crystal, symmetry, theory, formation energy [eV per atom]
Sc8O7N, Pmmm, r²SCAN, -3.03
Sb4SeS5, Pmn21, r2SCAN+rVV10, -0.31
Nb₂B₂C, R3̄m, r²SCAN, -0.71
ScCu₃Al₂, P6₃/mmc, r²SCAN, -0.37
Ba₃V₂S₈, I4̄3d, r²SCAN, -1.69
BaCaSn, Pnma, HSE, -0.77
ScTiNi₂, Fm3̄m, r²SCAN, -0.36
PbBiMnO₄, Pc, r2SCAN+U, -1.58